First-principles data

* bare hexagonal La2O3(0001), F atom (bonded to 3 La of the surface) of reacted HF (split into F (on La) and H (on O)), coverage 0.83 per nm²: r2SCAN ΔSCF on r2SCAN+rVV10 geometries (remark: not checked against measurements; other products may be lower) F 1s binding-energy shift excluding final-state relaxation, relative to F bound to H in gaseous HF -2.48 eV